Simulation summary

formula; symmetry; theory; calculated band-gap energy [eV]
InAl5N6; P3m1; HSE06@PBE; 2.6
Li2MnMo3O8; P6_3mc; PBEsol; 0.4